{"compound": "Sn4S5Se3", "space_group": "Cm, #8", "method": "MACE-MPA-0+D3(BJ) (machine-learned potential)", "shear modulus (Hill average) [GPa]": 23.03, "Young's modulus (Hill average) [GPa]": 57.06, "Poisson's ratio (Hill average)": 0.239}
{"compound": "Al4PAs3", "space_group": "Pmm2, #25", "method": "DFT-PBE", "shear modulus (Hill average) [GPa]": 41.63, "Young's modulus (Hill average) [GPa]": 104.5, "Poisson's ratio (Hill average)": 0.255, "Vickers hardness (empirical estimate) [GPa]": 6.285, "longitudinal speed of sound in a polycrystal [km/s]": 6.186}
{"compound": "CsGeBrI2", "space_group": "P4/mmm", "method": "DFT-r2SCAN", "shear modulus (Hill average) [GPa]": 13.35, "Young's modulus (Hill average) [GPa]": 33.23, "elastic constant C11 [GPa]": 48.01, "elastic constant C12 [GPa]": 5.98, "elastic constant C13 [GPa]": 9.97}
{"compound": "RuIrAgCu", "space_group": "P3m1", "method": "MACE-MPA-0 (machine-learned potential)", "shear modulus (Hill average) [GPa]": 63.98, "Young's modulus (Hill average) [GPa]": 170.5, "elastic constant C11 [GPa]": 330.1, "elastic constant C12 [GPa]": 147.3, "elastic constant C13 [GPa]": 95.89, "elastic constant C33 [GPa]": 227.5}
{"compound": "Sn2GeSiO8", "space_group": "Pmmm, #47", "method": "MACE-MPA-0 (machine-learned potential)", "shear modulus (Hill average) [GPa]": 103.5, "Young's modulus (Hill average) [GPa]": 264.7}
{"compound": "SrPbSi2O6", "space_group": "P4/mmm, #123", "method": "MACE-MPA-0 (machine-learned potential)", "shear modulus (Hill average) [GPa]": 110.1, "Young's modulus (Hill average) [GPa]": 272.1, "elastic constant C11 [GPa]": 231.7, "elastic constant C12 [GPa]": 139.2, "elastic constant C13 [GPa]": 142.5, "elastic constant C33 [GPa]": 230.5}
{"compound": "RbCu4Te3", "space_group": "P4/mmm", "method": "PET-MAD-S 1.6 (machine-learned potential)", "shear modulus (Hill average) [GPa]": 9.08, "Young's modulus (Hill average) [GPa]": 25.26, "elastic constant C11 [GPa]": 57.87, "elastic constant C12 [GPa]": 24.96, "elastic constant C13 [GPa]": 32.35, "elastic constant C33 [GPa]": 49.53}
{"compound": "NbTaCSi", "space_group": "P4/mmm, #123", "method": "MACE-MPA-0 (machine-learned potential)", "shear modulus (Hill average) [GPa]": 103.2, "Young's modulus (Hill average) [GPa]": 266.5, "elastic constant C11 [GPa]": 351.3, "elastic constant C12 [GPa]": 241.3, "elastic constant C13 [GPa]": 71.65, "elastic constant C33 [GPa]": 450.6}
{"compound": "NbSiC2", "space_group": "P3m1, #156", "method": "PET-OMat-S (machine-learned potential)", "shear modulus (Hill average) [GPa]": 55.87, "Young's modulus (Hill average) [GPa]": 152.3, "elastic constant C11 [GPa]": 313.4, "elastic constant C12 [GPa]": 111.2, "elastic constant C13 [GPa]": 109.7, "elastic constant C33 [GPa]": 387.6}
{"compound": "CuAu-ordered Ga2PAs", "space_group": "P-4m2, #115", "method": "DFT-PBEsol", "shear modulus (Hill average) [GPa]": 47.95, "Young's modulus (Hill average) [GPa]": 119.1, "elastic constant C11 [GPa]": 149.5, "elastic constant C12 [GPa]": 26.74, "elastic constant C13 [GPa]": 54.36}
{"compound": "Sn2STe", "space_group": "R-3m", "system": "on the lattice of Pb2STe", "method": "PET-OMAD-S (machine-learned potential)", "shear modulus (Hill average) [GPa]": 21.48, "Young's modulus (Hill average) [GPa]": 53.93, "elastic constant C11 [GPa]": 62.57, "elastic constant C12 [GPa]": 19.87, "elastic constant C13 [GPa]": 27.73, "elastic constant C33 [GPa]": 54.68}
{"compound": "Hg4Te3Se", "space_group": "P-43m", "method": "DFT (LDA)", "remark": "doubtful", "shear modulus (Hill average) [GPa]": 11.46, "Young's modulus (Hill average) [GPa]": 31.88, "elastic constant C11 [GPa]": 57.09, "elastic constant C12 [GPa]": 44.54, "elastic constant C44 [GPa]": 17.14, "Poisson's ratio (Hill average)": 0.391}
{"compound": "Hf4SiC", "space_group": "Imma, #74", "method": "PET-OMAD-S (machine-learned potential)", "shear modulus (Hill average) [GPa]": 34.81, "Young's modulus (Hill average) [GPa]": 93.52, "Poisson's ratio (Hill average)": 0.343, "longitudinal speed of sound in a polycrystal [km/s]": 3.614, "transverse speed of sound in a polycrystal [km/s]": 1.765, "elastic Debye temperature [K]": 222.5}
{"compound": "HfTiI8", "space_group": "C2", "method": "MACE-MPA-0+D3(BJ) (machine-learned potential)", "shear modulus (Hill average) [GPa]": 6.52, "Young's modulus (Hill average) [GPa]": 16.19, "Poisson's ratio (Hill average)": 0.241}
{"compound": "Mn3Fe3Sn2", "space_group": "P4mm, #99", "method": "PET-OMat-S (machine-learned potential)", "shear modulus (Hill average) [GPa]": 56.23, "Young's modulus (Hill average) [GPa]": 130.8, "elastic constant C11 [GPa]": 95.22, "elastic constant C12 [GPa]": 39.56, "elastic constant C13 [GPa]": 51.92, "elastic constant C33 [GPa]": 109.9}
{"compound": "Janus SnSSe", "method": "rev-vdW-DF2", "shear modulus (Hill average) [GPa]": 19.73, "Young's modulus (Hill average) [GPa]": 49.62, "elastic constant C11 [GPa]": 105.3, "elastic constant C12 [GPa]": 29.32, "elastic constant C13 [GPa]": 17.88}
{"compound": "WTa", "space_group": "Cmmm, #65", "method": "EAM (force field)", "shear modulus (Hill average) [GPa]": 104.6, "Young's modulus (Hill average) [GPa]": 275.0, "Poisson's ratio (Hill average)": 0.315, "longitudinal speed of sound in a polycrystal [km/s]": 4.628, "transverse speed of sound in a polycrystal [km/s]": 2.406, "elastic Debye temperature [K]": 313.2}
{"compound": "W3VSi8", "space_group": "C2/m", "method": "PET-OMat-S (machine-learned potential)", "shear modulus (Hill average) [GPa]": 154.0, "Young's modulus (Hill average) [GPa]": 368.9}
{"compound": "HgMgSe2", "space_group": "P3m1, #156", "method": "DFT-PBEsol", "shear modulus (Hill average) [GPa]": 13.56, "Young's modulus (Hill average) [GPa]": 37.25, "elastic constant C11 [GPa]": 69.84, "elastic constant C12 [GPa]": 43.60, "elastic constant C13 [GPa]": 34.85}
{"compound": "Zn6CN2Te", "space_group": "Pmn21, #31", "method": "PET-MAD-S 1.6 (machine-learned potential)", "shear modulus (Hill average) [GPa]": 17.09, "Young's modulus (Hill average) [GPa]": 41.18, "Poisson's ratio (Hill average)": 0.205, "longitudinal speed of sound in a polycrystal [km/s]": 3.013, "transverse speed of sound in a polycrystal [km/s]": 1.836, "elastic Debye temperature [K]": 228.9}
{"compound": "CdHgSe2", "space_group": "R3m, #160", "method": "PET-MAD-S 1.6 (machine-learned potential)", "shear modulus (Hill average) [GPa]": 13.86, "Young's modulus (Hill average) [GPa]": 37.87, "energy relative to the Pmn21 structure [meV/atom]": -0.28, "Poisson's ratio (Hill average)": 0.366, "longitudinal speed of sound in a polycrystal [km/s]": 3.138, "transverse speed of sound in a polycrystal [km/s]": 1.442}
{"compound": "SnGeSi2O8", "space_group": "P2/m", "method": "rigid-ion Morse (force field)", "shear modulus (Hill average) [GPa]": 125.5, "Young's modulus (Hill average) [GPa]": 326.7, "highest zone-centre vibration of the computed cell [cm⁻¹]": 997.2, "energy relative to the Pmmm order [meV/atom]": 1.247}
{"compound": "PtPb3Se2Te2", "space_group": "Pm", "method": "SevenNet-0 (machine-learned potential)", "shear modulus (Hill average) [GPa]": 11.82, "Young's modulus (Hill average) [GPa]": 31.27, "Poisson's ratio (Hill average)": 0.323, "longitudinal speed of sound in a polycrystal [km/s]": 2.334, "transverse speed of sound in a polycrystal [km/s]": 1.194, "elastic Debye temperature [K]": 127.1}
{"compound": "La2FeNiGa4", "space_group": "Amm2, #38", "method": "PET-OMat-S (machine-learned potential)", "shear modulus (Hill average) [GPa]": 37.71, "Young's modulus (Hill average) [GPa]": 96.73}